Simulation summary

Calculations on a single Pb adatom on bare AlN(10-10) with PBEsol (remark: the same calculation in r2SCAN+rVV10 missed its lab check on barriers; a lower route may have been missed; assumes that the spin changes freely along the path) yield an adatom migration barrier for hopping in the second most favourable direction of 1.342 eV.
Calculations on a single Y adatom on the Ru(10-10) surface with r2SCAN+rVV10 (remark: this method missed its lab check on barriers; the program warned about an electronic state; the slab's magnetism may be an artefact) yield an adatom migration barrier for hopping in the second most favourable direction of 1.200 eV.